DFT results

r²SCAN+rVV10 run on Ag_2/ZrN(100) (clean surface), lowest-energy 3D or upright configuration (remark: the program warned about an electronic state) finished: r_min(Ag-Ag) within the cluster = 2.53 Å, shortest adsorbate–N(surface) distance = 2.16 Å, sum of the Bader charges of the cluster atoms = -0.36 e, cluster-projected net spin moment, Hirshfeld scheme = 0.0 μ_B, E_adh (vs. isolated cluster at its as-adsorbed geometry, positive if bound) = 1.78 eV
r²SCAN+rVV10 run on a 2-atom Ag cluster on monolayer WS2, lowest heaped or upright form finished: r_min(Ag-Ag) within the cluster = 2.54 Å, shortest adsorbate–S(surface) distance = 2.51 Å, sum of the Bader charges of the cluster atoms = 0.05 e, cluster-projected net spin moment, Hirshfeld scheme = 0.0 μ_B, E_adh (vs. isolated cluster at its as-adsorbed geometry, positive if bound) = 0.78 eV
PBEsol run on Ag_5/c-TaN(100) (clean surface, distorted cubic substrate), most favorable lying-down configuration (remark: a soft, vacancy-free slab, unlike the real crystal) finished: r_min(Ag-Ag) within the cluster = 2.67 Å, shortest adsorbate–N(surface) distance = 2.53 Å, sum of the Bader charges of the cluster atoms = -0.82 e, cluster-projected net spin moment, Hirshfeld scheme = 0.0 μ_B, E_adh (vs. isolated cluster at its as-adsorbed geometry, positive if bound) = 5.64 eV
r²SCAN+rVV10 run on clean m-HfO2(-111) surface with an adsorbed Ag_3 cluster, most favorable lying-down configuration finished: r_min(Ag-Ag) within the cluster = 2.67 Å, shortest adsorbate–O(surface) distance = 2.33 Å, sum of the Bader charges of the cluster atoms = 0.11 e, cluster-projected net spin moment, Hirshfeld scheme = 0.5 μ_B, E_adh (vs. isolated cluster at its as-adsorbed geometry, positive if bound) = 2.56 eV
r²SCAN+rVV10 run on a 3-atom Ag cluster on Mo(110), lowest flat-lying form finished: r_min(Ag-Ag) within the cluster = 2.87 Å, shortest adsorbate–Mo(surface) distance = 2.72 Å, sum of the Bader charges of the cluster atoms = -0.67 e, cluster-projected net spin moment, Hirshfeld scheme = 0.0 μ_B, E_adh (vs. isolated cluster at its as-adsorbed geometry, positive if bound) = 6.96 eV
r²SCAN+rVV10 run on Ag_2/GaN(10-10) (clean surface), most favorable lying-down configuration finished: r_min(Ag-Ag) within the cluster = 2.65 Å, shortest adsorbate–N(surface) distance = 2.29 Å, sum of the Bader charges of the cluster atoms = 0.18 e, cluster-projected net spin moment, Hirshfeld scheme = 0.0 μ_B, E_adh (vs. isolated cluster at its as-adsorbed geometry, positive if bound) = 2.69 eV
r²SCAN+rVV10 run on Ag_3 on clean Si(100)-p(2×2) with buckled dimers, lowest-energy 3D or upright configuration (remark: the heaped form may be barely stable, or a saddle) finished: r_min(Ag-Ag) within the cluster = 2.63 Å, shortest adsorbate–Si(surface) distance = 2.40 Å, sum of the Bader charges of the cluster atoms = -0.18 e, cluster-projected net spin moment, Hirshfeld scheme = 0.0 μ_B, E_adh (vs. isolated cluster at its as-adsorbed geometry, positive if bound) = 4.16 eV
r²SCAN+rVV10 run on a 6-atom Ag cluster on bare α-Al2O3(0001), lowest heaped or upright form finished: r_min(Ag-Ag) within the cluster = 2.65 Å, shortest adsorbate–O(surface) distance = 2.28 Å, sum of the Bader charges of the cluster atoms = 0.04 e, cluster-projected net spin moment, Hirshfeld scheme = 0.0 μ_B, E_adh (vs. isolated cluster at its as-adsorbed geometry, positive if bound) = 4.34 eV